First-principles data

C<sub>3</sub>H<sub>9</sub>ClSn (P2<sub>1</sub>/m), at 2 GPa by HSE06+D3 => distance from hydrogen to the furthest atom in its first coordination sphere 1.086 angstrom, ΔV/V<sub>0</sub> -15.14 %
Hf<sub>3</sub>TiRh<sub>4</sub>As<sub>4</sub> (Pm) by r2SCAN meta-GGA => mean As-site bond distance (CN = 9) 2.646 angstrom
BaSrRu<sub>2</sub>Rh<sub>4</sub>In<sub>8</sub> (P2/m) by PET-OMat-S (machine-learned potential) => softest optical mode frequency at q = 0 (negative if unstable) 52.94 cm^-1
InSnCrCl6 (P3) by r2SCAN+rVV10 => harmonic mean of the directional hole effective masses 1.983 m0, isotropic shear modulus μ (Hill approximation) 7.31 GPa, Hill-averaged Young's modulus 19.76 GPa, C11 51.93 GPa, C12 22.19 GPa, C13 8.55 GPa
SiSn (P3m1) by GFN1-xTB (tight binding) => average volume per atom 28 Å^3/atom
Sc<sub>4</sub>ZrZn<sub>5</sub> (P4/mmm) by r2SCAN meta-GGA => lattice parameter along the a axis 3.319 angstrom, c 16.74 angstrom, ρ 5.387 g/cm³, mean nearest-neighbour distance 2.875 angstrom
C<sub>6</sub>H<sub>14</sub>N<sub>4</sub>O<sub>4</sub>S<sub>2</sub> (P-1) by HSE06+D3 => theoretical electronic band gap 3.6 eV
Mg<sub>3</sub>STe<sub>2</sub> (Imm2) by vdW-DF2 => average volume per atom 31 Å^3/atom
Hf<sub>2</sub>TiS<sub>6</sub> (C2/m) by HSE06+D3(BJ) => theoretical lowest direct bandgap 1.344 eV
Cu<sub>4</sub>ZnAl (C2/m) by PET-OMAD-S (machine-learned potential) => formation enthalpy -0.1 eV/atom
Co<sub>4</sub>PtNi<sub>5</sub> (C2/m) by SevenNet-0 (machine-learned potential) => bulk elastic modulus 223 GPa
BiSb<sub>3</sub>SeTe<sub>5</sub>, 2D sheet by r2SCAN meta-GGA (remark: doubtful) => harmonic mean of the directional hole effective masses 0.271 m0